Compound, Space group, System, Method, Remark, Result
clean RuAl(110), -, "C atom (in C5MoO5; bonded to O and Mo, and to 2 Ru of the surface; one of 2 alike) of reacted Mo(CO)6 (split into C5MoO5 (on Al and Ru) and CO (on Al and Ru)), θ = 1.00 nm⁻²", PBEsol ΔSCF on r2SCAN+rVV10 geometries, "its lab check passed, but had no case like this; other products may be lower", "binding energy of the C 1s photoemission line (zero at the Fermi level, calibrated using one measured line) 285.43 eV"
amorphous Si3N4 with 4.3 NH2 and 4.3 NH per nm², -, "inhibitor layer of pivalic acid (bound by tBuCOOH + NH2* → C5H9O2* + NH3), 1.16 nm² cell, 0.9 molecules per nm²", r2SCAN+rVV10, one patch of a glass that a learned potential made; the slab has a lower form, highest occupied state of the slab referenced to the vacuum level -4.62 eV; E_LUMO of the slab relative to E_vac -0.74 eV
AlH2(CH3)_ads → AlH(CH3)_ads + H_ads on aluminum-terminated theta-phase CuAl2(001), -, -, harmonic transition-state theory on optB88-vdW//rev-vdW-DF2, the same calculation in rev-vdW-DF2 missed its lab check on barriers, "log10(k1/s⁻¹), forward step, T = 200 °C 9.8; log10(k1/s⁻¹), forward step, T = 300 °C 10.4; log10(k1/s⁻¹), forward step, T = 400 °C 10.8; log₁₀(k_−1/s⁻¹), reverse step, per site with θ = 1 for each reacting adsorbate, T = 300 °C 11.1; log10 of the reaction probability per incident gas molecule at 300 °C 0.0"
"perovskite SrHfO3:Nb,N (1 Nb_Hf + 1 N_O per 8 f.u.)", -, "most stable configuration found, fully relaxed, P1 symmetry, pseudocubic a ≤ b ≤ c", LDA, not checked against measurements; includes local shifts around the defects, mean polar off-centring of hafnium along the a axis 0.003 Å; average b-axis polar displacement of hafnium atoms 0.002 Å; average polar displacement of Hf along c 0.012 Å
bare Si(100)-p(2×2) surface with asymmetric dimers, -, "one impact of a neutral 5 eV Cl atom, arriving at 90° to the surface plane, directed at a point 0.1 Å from the highest silicon atom, line of approach 0.10 Å from top Si and 1.82 Å from Si 1.4 Å down from the top, target at 0 K", r2SCAN, "not checked against measurements; one trajectory, not a mean", "lasting energy change (of the relaxed slab holding the Cl and whatever left it, at rest, over the untouched slab and the free projectile) -3.96 eV"
an O vacancy near the interface of SiO2 on Si(001) (model 2), -, "1.4 Å into the Si from interface 1, total charge 0, reaction: Si-Si + H2O → Si-OH + H-Si", RPBE, one path at one site in one model; may include a change elsewhere in the stack; not checked against measurements, "EIS − E(site⁰) − E(H2O, gas) 0.49 eV; apparent reaction barrier measured from the isolated neutral site and gaseous H2O 1.71 eV; FS energy referenced to the separated reactants, neutral site and gas-phase H2O 0.56 eV"
low-density amorphous structure of InGaZnO4 at 4.75 grams per cubic centimetre, -, "O atom (bonded to 4 In; 3.47 Å from the defect) at interstitial H (charge -1; as a hydroxyl; nearest metals Ga at 2.5 Å, Zn at 2.7 Å, In at 2.8 Å, In at 3.1 Å and In at 3.1 Å)", HSE06 on r2SCAN geometries, "such values missed their lab check; a learned potential made the glass; metals trap two of the electrons, and in HSE06 such forms are almost never as stable as charge +1; includes a lasting rearrangement of the glass; the sign means little, as η is near 1", ¹⁷O C_Q 2.04 MHz
Al-substituted polar orthorhombic HfO2 with Al on 12.5% of cation sites and 3.12% of the O sites vacant to compensate it, -, "fully relaxed, one Hf28Al4O62 SQS, uniform shift-across (SA) switching path through Pbcm, O passing through the cation planes", r2SCAN+rVV10, this method missed its lab check; a more distorted form of the stress-free polar phase is lower; real films switch at far lower fields, "homogeneous-switching coercive field from the path's steepest slope, forward 19.9 MV/cm; intrinsic coercive field from the maximum slope of the switching path, backward 17.6 MV/cm"
a-InGaO (In:Ga = 1:5), -, "O atom (bonded to 1 In and 2 Ga; 3.76 Å from the defect) at an O vacancy holding two H (charge +2; as one H on metal and a hydroxyl; the missing O was bonded to 3 Ga; nearest metals Ga at 2.0 Å, Ga at 2.2 Å, Ga at 2.6 Å, Ga at 3.2 Å and Ga at 3.4 Å)", LAK on r2SCAN geometries, such values missed their lab check; a learned potential made the glass, ¹⁷O C_Q 6.07 MHz
dissociation of adsorbed CH3CH(CH3)O into CH3CHCH3* and O* on Al-terminated Al3Ti(110), -, -, r2SCAN+rVV10//rev-vdW-DF2, not checked against measurements, "reaction energy E_rxn, non-interacting separate adsorbates -0.62 eV"
OSG (SiCOH) with one methyl group per Si atom (modeled as Si22C22O33H66), -, "one N2 molecule, deepest energy well in a single cell, centered 1.13 Å from the closest atom of the undisturbed matrix, with a closest contact of 2.70 Å between N and H", PBE0-D3(BJ) on r2SCAN+rVV10 geometries, not checked against measurements; the glass is a bond-switching model, "solution energy E_sol (gas-phase reference, negative = bound) -0.20 eV"
"amorphous HfO2 with 6.7 OH per nm², carrying the product of O-H* + RuCp2 → O-Ru(C5H5)* + CpH", -, "reaction Ru(C5H5)* + H2 → RuH(C5H5)* + H* (with that H on an atom that held the fragment), lateral cell area: 1.19 nm²", HSE06-D3(BJ)//r2SCAN+rVV10, not checked against measurements; one patch of a glass that a learned potential made, "saddle-point energy relative to the isolated reactants 0.48 eV; final-state energy with products adsorbed, relative to reactants at infinite separation 0.41 eV"
Σ5 (001) twist grain boundary in bcc W, -, -, RPBE, the same calculation in r2SCAN missed its lab check, grain boundary energy 2.640 J/m^2
Cu (copper), "Fm-3m, cubic", "unsupported 1.86-nm-thick nanosheet with (111) faces, made, 9 atomic planes, ordered array of 9 F adatoms per nm² on the upper surface, at 300 K, current flow in the [10-1] direction, resolved by projecting onto atom-centered spheres", r2SCAN, -, "fraction of the ballistic conductance carried by the adsorbed F atoms 1.3 %; G_layer/G_total (ballistic, layer 1 from the top) 9.4 %; G_layer/G_total (ballistic, layer 2 from the top) 10.5 %; G_layer/G_total (ballistic, layer 3 from the top) 11.2 %; G_layer/G_total (ballistic, layer 4 from the top) 11.3 %; G_layer/G_total (ballistic, layer 5 from the top) 11.4 %"
amorphous In-Zn oxide (In:Zn = 1:5), -, "O atom (bonded to 2 In and 2 Zn at 2.00 to 2.23 Å), defect-free, quenched sample 1", LAK on r2SCAN geometries, such values missed their lab check; a learned potential made the glass, ¹⁷O C_Q -1.50 MHz
gas-phase reaction Mo(CH2CHCH2)Cp(CO)2 → Mo(CH2CHCH2)(CO)2 + Cp, -, -, a collision-limit estimate on r2SCAN-D4//PBE0-D3(BJ) with Lindemann falloff, not checked against measurements; a ground state's spin is unsure, "log10 of the upper-bound rate coefficient in s⁻¹ (300 °C, 100 Pa N2 buffer gas) -19.5"
an O vacancy holding one H in amorphous In-Ga oxide (In:Ga = 1:2), -, -, DD-PBE0, a learned potential made the glass; not checked against measurements, "site-to-site standard deviation of the lowest H hopping barrier, metal-to-metal hops, q = +1 0.75 eV; site-to-site spread (SD) of the lowest single-jump barrier, metal-site H to OH, q = +1 0.23 eV"
oxidative addition CuCl(g) + N2H4(g) → Cu(NH2)2Cl(g), -, -, transition-state theory with Eckart tunneling on ωB97M-V//ωB97X-D3(BJ), this method missed its lab check on rates; spin-contaminated; may be far slower at low pressure; the pair may be trapped as a complex, "log10 rate constant (cm3 molecule-1 s-1, 100 °C, high-P limit) -16.5; log10 rate constant (cm3 molecule-1 s-1, 200 °C, high-P limit) -15.9; log10 rate constant (cm3 molecule-1 s-1, 300 °C, high-P limit) -15.4; log10 rate constant (cm3 molecule-1 s-1, 400 °C, high-P limit) -15.0"
gas-phase dissociative ionization e⁻ + SnH(OMe)3 → SnH(OMe)2⁺ + OCH3 + 2 e⁻, -, -, B2GP-PLYP-D3(BJ)//ωB97X-D3(BJ), not checked against measurements, thermochemical onset at 0 K 10.56 eV
a-InZnO (In:Zn = 1:1), -, "Zn atom (bonded to 4 O; 3.30 Å from the defect) at interstitial H (charge -1; as H on metal; nearest metals Zn at 1.7 Å, Zn at 1.8 Å, In at 2.2 Å, Zn at 3.3 Å and Zn at 3.3 Å)", HSE06 on r2SCAN geometries, such values missed their lab check; a learned potential made the glass; usually not the lowest form at this charge; includes a lasting rearrangement of the glass, electric quadrupole interaction constant C_Q(⁶⁷Zn) 21.2 MHz
"Er-doped, O-deficient anatase TiO2 (2 Er_Ti + 1 V_O in 8 f.u.)", -, "energetically preferred among sampled configurations, mechanically free, P1 structure", HSE06 on r2SCAN+rVV10 geometries, not checked against measurements; the anatase cell is probably only metastable; the anatase cell is partly reconstructed; 4f levels left out, calculated electronic band gap 4.51 eV
reaction Ni(tmeda)Cl* + AlH(CH3)2Cl* → Ni(tmeda)(CH3)Cl* + AlH(CH3)Cl* on Al/Ni-terminated NiAl(110), -, tmeda: tetramethylethylenediamine, harmonic transition-state theory on optB88-vdW//rev-vdW-DF2, "the same calculation in rev-vdW-DF2 missed its lab check on barriers; a bond is so stretched that an adsorbate may be little more than its pieces; only an estimate, as no saddle converged; further bonds break past the saddle", "log₁₀(k_−1/s⁻¹), reverse step, per site with θ = 1 for each reacting adsorbate, T = 300 °C 3.2"
amorphous In-Ga-Zn oxide (In:Ga:Zn = 2:3:1), -, "O atom (bonded to 1 In and 2 Ga; 2.79 Å from the defect) at an O vacancy holding one H (charge +1; as H on metal; the missing O was bonded to 2 In and 1 Ga; nearest metals Ga at 1.7 Å, In at 2.1 Å, In at 3.3 Å, In at 3.5 Å and Ga at 3.6 Å)", r2SCAN, such values missed their lab check; a learned potential made the glass, ¹⁷O C_Q 5.40 MHz; electric field gradient asymmetry parameter 0.72
rutile TiO2, -, "(100) film strained 25% of the way to the lattice of SnO2, space group Pnn2", LDA, not checked against measurements, ΔE_strain relative to the unstrained structure 24.4 meV per formula unit; average in-plane stress (tensile positive) 6.1 GPa; in-plane misfit strain from the basal lattice constant (tensile positive) 0.95 %; εin-plane imposed through lattice constant c (tensile strain positive) 2.34 %